Calculations on ZrB (zirconium monoboride) in Pnma with r²SCAN yield an average net Bader charge per Zr atom of 1.34 e and an average net Bader charge per B atom of -1.34 e. With r²SCAN, we obtain for Al2AgLa in R-3m a real part of the relative permittivity at 633 nm of -4.2 and an imaginary permittivity ε″ at 633 nm of 26. Calculations on CuKF5 in Immm with r²SCAN yield a V_zz(K) of 0.46 ×10²¹ V/m², an asymmetry parameter of the electric field gradient at K of 0.84, a magnitude of e²qQ/h at the K site of 0.668 MHz, a highest nuclear quadrupole resonance frequency of potassium of 0.371 MHz, a V_zz(Cu) of -4.31 ×10²¹ V/m² and an asymmetry parameter of the electric field gradient at Cu of 0.11. Calculations on RbLi2Be2F7 in P21/c with HSE yield a calculated VBM–CBM gap of 9.71 eV. Calculations on Co2ZrHf3 in Fmm2 with r²SCAN yield a Co spin moment magnitude (with SOC) of 0.76 μB. With r²SCAN, we obtain for Au15Sr2Sb2 in R-3m a bare conduction-electron plasma energy E_p of 3.94 eV, a smallest eigenvalue of the unscreened plasma frequency tensor of 3.29 eV, a plasmonic figure of merit −ε′/ε″ at 633 nm of 0.60, a solar absorptance at zero transmittance of 33 %, a daylight transmittance of a 10 nm film of 31 % and a hyperbolic window width of 0.00 eV. Calculations on CsMgCd3As3 in Pmm2 with HSE yield a calculated E_g^dir of 1.16 eV and a calculated E_g^SOC of 1.08 eV. Calculations on PaCa2Rb3S6 in C2/m with r²SCAN+rVV10 yield a minimum Pa–S interatomic distance of 2.67 Å, a minimum Ca–S interatomic distance of 2.85 Å and a minimum Rb–S interatomic distance of 3.27 Å. Calculations on Zn10Au4Ag in R-3m with r²SCAN yield an average Bader volume per Ag atom of 21.1 Å^3, an average Bader volume per Au atom of 24.4 Å^3 and an average Bader volume per Zn atom of 15.1 Å^3. Calculations on KFePuSe3 in P21/m with r²SCAN+rVV10 yield an average volume per atom of 28.4 Å3/atom. Calculations on NiPtGe in P4/nmm with HSE yield a calculated VBM–CBM gap of 0.00 eV. With r²SCAN + spin-orbit coupling, we obtain for Fr2RbCrF6 in Fm-3m an orbital moment μ_L of Cr for spins parallel to the a axis of -0.026 μB.